monoclinic P21/c HfO2 (001) sandwiched between O-terminated RuO2(100) electrodes under short-circuit conditions, 8 cation planes thick, clamped to the polar phase's lattice, twofold axis a along the polar phase's long axis, rutile RuO2 strained to fit the film, single domain by spin-polarized r2SCAN+rVV10 on geometries relaxed without spin (remark: the same calculation in HSE06 missed its lab check; an electrode reconstructed; an interface reacted) -> two-interface average electron barrier Φe 3.04 eV, hole barrier height averaged over both interfaces 1.58 eV
gas-phase dissociative electron attachment e⁻ + Mo(NtBu)Br → Mo(NtBu)⁻ + Br by CCSD(T)//ωB97X-D3(BJ) (remark: not checked against measurements; some of this molecule's thresholds have a large triples correction) -> 0 K thermochemical limit for the reaction 3.57 eV
CoAl (Pm-3m, cubic), free-standing 1.47 nm diameter [111] nanowire, 74 atoms/cell, cell formula Al37Co37 by RPBE on rescaled PBEsol geometries (remark: this method missed its lab check on elements' work functions) -> work function 4.55 eV
H-terminated 4H-SiC(000-1) (one H per top C) with 9.2 H per nm² replaced by I, periodic surface cell, 0.98 nm² in area by rev-vdW-DF2//r2SCAN+rVV10 (remark: on the hexagonally stacked one of this polytype's two terraces; r2SCAN+rVV10 missed its lab check on level shifts; this coverage is unstable against its neighbours, or a lower structure was missed) -> change in vacuum level on surface modification, aligned to the potential in the slab interior 1.11 eV
surface reaction N2H4(ads) → 2 NH2(ads) on Mo(321) with (CH3)3CN preadsorbed at a coverage of 3.0 nm⁻², slab area 1.67 × 10⁻¹⁴ cm² per cell by optB88-vdW//rev-vdW-DF2 (remark: the same calculation in rev-vdW-DF2 missed its lab check on clean surfaces' barriers; the layer has a lower arrangement that the search missed; the layer rearranges into a higher form than its reference, and a lower one may exist; the search may have missed a lower arrangement of the layer; any barrier to entering the layer is left out) -> energy of the activated complex relative to the reactant in the gas phase -1.47 eV
gas-phase abstraction Si(CH3)3(N(CH3)2) + O → Si(CH2)(CH3)2(N(CH3)2) + OH by transition-state theory with Eckart tunneling on PBE0-D3(BJ)//ωB97X-D3(BJ) -> common logarithm of the high-pressure limiting rate coefficient in cm³ molecule⁻¹ s⁻¹ at 100 °C -11.7, common logarithm of the high-pressure limiting rate coefficient in cm³ molecule⁻¹ s⁻¹ at 200 °C -11.8, common logarithm of the high-pressure limiting rate coefficient in cm³ molecule⁻¹ s⁻¹ at 300 °C -11.9, common logarithm of the high-pressure limiting rate coefficient in cm³ molecule⁻¹ s⁻¹ at 400 °C -11.9
CHCCCHCHC* → CCHCHC* + CHC* on Rh(211) precovered with 5.6 O atoms/nm², slab area 1.07 × 10⁻¹⁴ cm² per cell by rev-vdW-DF2 (remark: not checked against measurements; the layer rearranges into a higher form than its reference, and a lower one may exist; the search may have missed a lower arrangement of the layer) -> reaction energy at infinite separation of the adsorbed species -0.49 eV
beta-Si3N4, N vacancy neighboring an O-on-N substitution (VN–ON), 3-fold Si-coordinated N site (mean distance 1.73 Å) and 3-fold Si-coordinated N site (mean distance 1.74 Å), total magnetic moment 0 μB for q = 0 and 1 μB for q = -1, metastable configuration for q = -1 by HSE -> (1-/0) thermodynamic transition level above the valence band edge 4.52 eV, (1-/0) thermodynamic transition level below the conduction band edge 1.25 eV
Ni_1 on Ir(100) by GGA-PBEsol (remark: the same calculation in r2SCAN+rVV10 missed its lab check on barriers; functionals disagree on its spin) -> Ed (hopping, easiest direction) 0.916 eV, E_exch, barrier for swapping with a top-layer atom 1.439 eV
a-InGaZnO (In:Ga:Zn = 3:1:1), In atom (neighbours O at 2.12, 2.17, 2.17, 2.21 and 2.36 Å; H at 1.92 Å; nearest metal In at 3.14 Å; 1.92 Å from the defect) at an O vacancy holding one H (charge +1; as H on metal; the missing O was bonded to 3 In and 1 Zn; nearest metals In at 2.1 Å, In at 2.2 Å, Zn at 2.6 Å, In at 2.7 Å and Zn at 2.9 Å) by LAK on r2SCAN geometries (remark: such values missed their lab check, which had only other elements; a learned potential made the glass) -> ¹¹⁵In quadrupolar coupling constant C_Q -76 MHz, quadrupole asymmetry parameter η 0.54
additional He atom in a-W2N, in one cell, at the most stable site, with nearby atoms N 2.20, W 2.22, N 2.23, N 2.24, W 2.40, N 2.46, N 2.50, W 2.77 Å away, without zero-point energy by PBEsol on rescaled r2SCAN geometries (remark: not checked against measurements; a learned potential made the glass) -> solution energy at the most stable site per atom, relative to He gas 1.17 eV
clean silicon (001) 2×1 surface under an equibiaxial in-plane strain of −3.0%, neutral Pb atom on Si's site, slab model with a 2.22 nm² lateral cell by r2SCAN+rVV10 (remark: this method missed its lab check) -> segregation energy from the ninth to the top atomic layer, negative if favourable -1.96 eV, E(layer 2) − E(layer 9) -0.64 eV, segregation energy from the ninth to the third atomic layer (between the dimer rows), negative if favourable -0.41 eV, energy change on moving the atom from the ninth to the third layer, beneath a dimer row -0.36 eV, segregation energy from layer 9 to layer 4 (between dimer rows), negative if favorable -0.33 eV, energy of the atom in the fourth layer under a dimer row relative to the ninth layer 0.03 eV
I loss from adsorbed AlI3 to give AlI2* and I* on the Al/Ni termination of NiAl(110) after preadsorption of 3.2 PF3/nm², slab area 0.94 × 10⁻¹⁴ cm² per cell by optB88-vdW//rev-vdW-DF2 (remark: the same calculation in rev-vdW-DF2 missed its lab check on clean surfaces' barriers; it may split as it lands; the saddle has no imaginary mode on a rigid slab; the layer rearranges into a higher form than its reference, and a lower one may exist; an earlier saddle may be higher) -> energy barrier for the surface reaction from the adsorbed initial state 0.05 eV
one N atom on free-standing graphene with a six-atom hole (one ring) whose 6 rim atoms each carry one H, where it lands by rev-vdW-DF2 on r2SCAN+rVV10 geometries (remark: bonds of the sheet break open) -> total spin magnetic moment 1 μB
AlSb (F-43m, cubic), Fe on Al's site at the Sb core of the 30° Shockley partial, Burgers vector 1/6⟨112⟩, line along ⟨110⟩, glide plane (111), core structure: glide set, with its core atoms paired along the line, one defect per 17.5 Å of line by HSE06 on r2SCAN geometries (remark: not checked against measurements) -> most stable charge state at the dislocation core with the Fermi level at mid-gap -1 e, stable q (bulk site, EF − EV = Eg/2) -1 e, ε(0/-1) − E_VBM in the bulk 0.28 eV
the product complex of the gas-phase ligand exchange IrCl3 + SiH(CH3)3 → IrHCl2 + SiCl(CH3)3, triplet by ωB97M-V//ωB97X-D3(BJ) (remark: not checked against measurements; strong spin-orbit coupling is left out) -> 298 K enthalpy referenced to the isolated reactants -182.8 kJ mol⁻¹